We ran WC on the Al₃NPAs(11-20) surface (space group P3m1) (film thickness 7.3 Å) and found that its electron affinity is 3.86 eV.

When the rutile molybdenum(IV) oxide(0 0 1) surface (space group P4₂/mnm) (film thickness 6.7 Å) is calculated with revPBE (remark: doubtful: it includes the strain energy of another functional's geometry), the specific surface energy is 1.15 J/m2.

We ran DFT (PBE) on Hᵢ (q = 0) in ordered Al₀.₅Ga₀.₅P (space group P-4m2) (32 atoms per supercell, pure elements as reference) and found that its energy of formation is 1.89 eV.

When a neutral Sc vacancy (site 1 of 4) in Sc4InAlN6 (space group Cm) (36-atom cell) is calculated with DFT (PBEsol) (remark: doubtful: the moment doesn't fit the electron count, so bands are partly filled on this k-mesh), the total magnetic moment per cell is 1.797 μB and the largest local spin magnetic moment μ_spin is 0.220 μB.

We ran DFT (r2SCAN) on Cu2In2HfSnO8 (space group Imm2) and found that its theoretical E_gap is 0.00 eV.

We ran DFT-LDA on wurtzite SnC (space group P63mc) and found that its atomic volume is 15.4 Å^3/atom.

We ran HSE06@PBE on the ordered Mg₀.₅Zn₀.₅Te(1 1 0) surface (space group Pmc2₁) (film thickness 11.6 Å) and found that its ionization potential is 6.00 eV.

When a (101) film of Bi2O2Te (about 8 Å thick (on the ordered crystal's own axes), with Sb for the outermost Bi) is calculated with r2SCAN+D3(BJ), the theoretical E_gap is 1.24 eV.

When Cl substituting for S (site 2 of 3) in WNbS3Te (space group P3m1) (1 in 12) is calculated with PBE+D3(BJ), the a-axis lattice constant is 3.296 Å, the c is 12.50 Å, the avg. dopant–NN distance (3 neighbors) is 2.513 Å and the ΔV_atom/V_atom is 1.886 %.

We ran revPBE on a 2D slab of MgGeBr₆ and found that its electron affinity is 5.68 eV.

When Hᵢ (q = 0) in SnMo₆S₈ (space group R-3) (supercell size: 30 atoms) is calculated with GFN1-xTB (tight binding), the N(E) within ~0.4 eV of EF is 0.462 states/eV per atom.

We ran DFT (PBE) on the Al₂CS(11-20) surface (space group R3m) (film thickness 5.2 Å) and found that its electron affinity is 4.34 eV.

We ran r2SCAN+SOC on Oᵢ (q = 0) in caesium superoxide (space group I4/mmm) (24-atom supercell at -2% equibiaxial strain parallel to (001), Cs-rich growth conditions) (remark: doubtful: it includes the strain energy of another functional's geometry) and found that its energy of formation is 1.54 eV.

We ran r2SCAN+rVV10 on the (001) surface of CaAg (space group Cmcm) (11.7 Å film) and found that its theoretical E_gap is 0.00 eV.

We ran DFT (PBEsol) on the NiPtFeMn(1 1 0) surface (space group P4mm) (film thickness 9.5 Å) and found that its average nearest-neighbor distance ⟨dNN⟩ is 2.467 Å, its extent of the slab's atomic coordinates along the surface normal is 7.972 Å and its smallest interatomic separation is 2.356 Å.

When the NiRh₂Fe(11-20) surface (space group P-6m2) (film thickness 7.8 Å) is calculated with DFT (PBEsol) (remark: doubtful), the theoretical E_gap is 0.00 eV.